Calculated properties

[rev-vdW-DF2] LiSn2As2 in R-3m, rhombohedral: IP of the freestanding monolayer = 4.83 eV, ΔE_vac across an isolated layer = 0.00 eV, theoretical band gap shift of the free-standing single layer relative to the bulk = 0.00 eV, net magnetic moment per unit area of a freestanding monolayer = 0 μB per nm², E_exf = 57.3 meV/Å²